PBEsol ΔSCF on HSE06 geometries run on nitrided SiO2 on Si(110), O atom (bonded to 2 Si at 1.61 to 1.68 Å with an angle of 148°; 3.4 Å from the defect's centre; 0.5 Å into the amorphous SiO2 from the interface) at a Si dangling bond (backed by three Si, a centre of the Pb family) (charge -1; 0.6 Å into the Si from the interface) in a stack (remark: atoms' shifts narrowly missed their lab check; one small model of the interface) finished: O 1s binding energy shift relative to the average inside the defect-free amorphous SiO2 = -1.19 eV, initial-state contribution to the O 1s core-level shift relative to the mean line position inside defect-free amorphous SiO2 = -0.21 eV, final-state contribution to the O 1s core-level shift relative to the mean line inside defect-free amorphous SiO2 = -0.98 eV
PBEsol ΔSCF on r2SCAN+rVV10 geometries run on bare Rh(111), O atom (bonded to C) of intact adsorbed CO, coverage 1.01 per nm² (remark: not checked against measurements) finished: ΔBE(O 1s) vs. O bonded to C in CO(g) (adsorbate-free surface work function Φ added) = -7.04 eV
LAK ΔSCF on r2SCAN geometries run on amorphous In-Zn-O with In:Zn = 1:3, O atom (of a hydroxyl; neighbours Zn at 1.98 Å (which has 4 O), Zn at 2.05 Å (4 O), Zn at 2.21 Å (4 O); H at 0.969 Å; 0.97 Å from the defect) at interstitial H (charge +1; as a hydroxyl; nearest metals Zn at 2.4 Å, Zn at 2.4 Å, Zn at 2.5 Å, Zn at 2.9 Å and Zn at 2.9 Å) (remark: a learned potential made the glass; without the cell's charged background, about 0.2 eV higher per unit of positive charge) finished: core-electron binding energy shift ΔCEBE of O 1s from the O mean in the defect-free film = 2.25 eV
HSE06 ΔSCF on r2SCAN geometries run on amorphous-phase InGaZnO4, O atom (of a hydroxyl; neighbours Ga at 1.89 Å (which has 4 O), Ga at 1.89 Å (4 O); H at 1.005 Å; 1.0 Å from the defect) at interstitial H (charge +1; as a hydroxyl; nearest metals Ga at 2.4 Å, Zn at 2.6 Å, Ga at 2.6 Å, Ga at 3.1 Å and Zn at 3.1 Å) (remark: a learned potential made the glass; without the cell's charged background, about 0.2 eV higher per unit of positive charge) finished: core-electron binding energy shift ΔCEBE of O 1s from the O mean in the defect-free film = 2.41 eV
HSE06 ΔSCF on r2SCAN geometries run on monoclinic HfO2 [P21/c], W on Hf's site next to a vacancy of Hf, charge -2, atom: O with 1 W at 1.77 Å and 1 Hf at 2.13 Å, 1.8 Å from the defect (remark: such values missed their lab check) finished: ΔE_B(O 1s) relative to the same site in the perfect lattice = 0.45 eV, O 1s core-level shift with respect to the site-averaged pristine bulk value = 0.19 eV
PBEsol ΔSCF on r2SCAN+rVV10 geometries run on Si(100)-(2×1):H with H–Si–Si–H dimers, O atom (in O3Ru; bonded to Ru, and to Si of the surface) of reacted RuO4 (split into O2Ru (on Si) and 2 × O (on Si)), surface coverage 0.85 nm⁻² (remark: not checked against measurements; other products may be lower) finished: O 1s XPS chemical shift referenced to the O atom bonded to Ru in the free RuO4 molecule = -4.73 eV
PBEsol ΔSCF on r2SCAN+rVV10 geometries run on α-cristobalite SiO2(101) with 4.9 single silanols per nm², O atom (in Cl3HOW; bonded to H and W) of the adsorbed product of the step O-WCl4* + H2O → O-WCl3(OH)* + HCl (earlier: WCl5 binds at O-H and loses Cl as HCl), coverage 0.61 per nm² (remark: not checked against measurements; the product may have lower forms; less sure, as electrons probably drifted into a level that the hole pulls down) finished: O 1s CLS relative to O coordinated to 2 H in an isolated H2O molecule = -1.88 eV
HSE06 ΔSCF on r2SCAN geometries run on alpha-alumina, Si_Al defect, charge -1, atom: O with 1 Si at 1.72 Å and 3 Al at 1.94 to 2.06 Å, 1.7 Å from the defect (remark: such values missed their lab check) finished: ΔE_B(O 1s) relative to the perfect crystal = 0.25 eV
LAK ΔSCF on r2SCAN geometries run on m-HfO2(001) between two TaC(001) contacts, O atom (bonded to 4 Hf at 2.07 to 2.36 Å; 5.0 Å into the monoclinic HfO2(001) from the electrode's outer plane) in a stack (remark: atoms' shifts narrowly missed their lab check; one small model of the interface; the shift's zero is unsure by a few tenths of an eV) finished: oxygen 1s binding energy minus its average over the monoclinic HfO2(001) region 3 to 5.5 Å away from the metal = 0.38 eV
r2SCAN ΔSCF run on non-crystalline In–Ga–Zn oxide with [In]:[Ga]:[Zn] = 3:1:2, O atom (of a hydroxyl; neighbours In at 2.29 Å (which has 6 O), In at 2.32 Å (5 O), In at 2.37 Å (4 O); H at 0.977 Å; 0.98 Å from the defect) at interstitial H (charge -1; as a hydroxyl; nearest metals In at 2.7 Å, In at 2.8 Å, In at 2.8 Å, Ga at 2.9 Å and Zn at 3.3 Å) (remark: a learned potential made the glass; it may ionize in a larger cell; metals trap two of the electrons, and in HSE06 such forms are almost never as stable as charge +1; without the cell's charged background, about 0.2 eV higher per unit of positive charge) finished: core-electron binding energy shift ΔCEBE of O 1s from the O mean in the defect-free film = 1.50 eV
LAK ΔSCF on r2SCAN geometries run on non-crystalline In–Ga–Zn oxide with [In]:[Ga]:[Zn] = 10:1:1, O atom (neighbours In at 2.19 Å (which has 6 O), In at 2.20 Å (5 O), In at 2.25 Å (6 O)), quenched, defect-free, sample ID 4 (remark: not checked against measurements; a learned potential made the glass) finished: core-electron binding energy shift ΔCEBE of O 1s from the O mean in the defect-free film = -0.17 eV
r2SCAN ΔSCF on r2SCAN+rVV10 geometries run on pristine molybdenum (110) substrate, O atom (bonded to 3 Mo of the surface; one of 2 alike) of reacted RuO4 (split into ORu (on Mo) and 3 × O (on Mo)), surface coverage 0.89 nm⁻² (remark: not checked against measurements; other products may be lower) finished: ΔBE(O 1s) vs. O bonded to Ru in RuO4(g) (adsorbate-free surface work function Φ added) = -4.53 eV, O 1s initial-state shift vs. Ru-bound O in RuO4(g), adsorbate-free surface work function added = -1.54 eV, final-state relaxation contribution to the O 1s chemical shift from oxygen bonded to ruthenium in the free RuO4 molecule, vacuum-referenced by adding the adsorbate-free surface's work function = -2.99 eV
r2SCAN ΔSCF run on amorphous In-Ga-O with In:Ga = 2:1, O atom (neighbours In at 2.06 Å (which has 4 O), In at 2.06 Å (4 O), In at 2.39 Å (6 O); 3.32 Å from the defect) at interstitial H (charge -1; as H on metal; nearest metals Ga at 1.8 Å, In at 1.8 Å, In at 2.9 Å, Ga at 3.0 Å and Ga at 3.3 Å) (remark: not checked against measurements; a learned potential made the glass; usually not the lowest form at this charge; without the cell's charged background, about 0.2 eV higher per unit of positive charge) finished: core-electron binding energy shift ΔCEBE of O 1s from the O mean in the defect-free film = -0.51 eV
LAK ΔSCF on r2SCAN geometries run on amorphous In-Ga-Zn oxide (In:Ga:Zn = 3:2:1), O atom (of a hydroxyl; neighbours In at 2.07 Å (which has 5 O), In at 2.14 Å (6 O); H at 0.976 Å; 0.98 Å from the defect) at interstitial H (charge +1; as a hydroxyl; nearest metals In at 2.6 Å, Ga at 2.6 Å, In at 2.8 Å, In at 3.1 Å and In at 3.1 Å) (remark: a learned potential made the glass; includes a lasting rearrangement of the glass; without the cell's charged background, about 0.2 eV higher per unit of positive charge) finished: core-electron binding energy shift ΔCEBE of O 1s from the O mean in the defect-free film = 1.27 eV